First-principles data

## bare W(110), band of the symmetric Si-C stretch of CH3 bonded to Si and W (one mode per cell) at the reacting site after the step SiMe3(NMe2) → SiMe3* + NMe2*, 1.1 nm² cell
r²SCAN+rVV10 results
remark: not checked against measurements; the product may have lower forms
IR intensity per cell with the field normal to the surface: 2.9 km/mol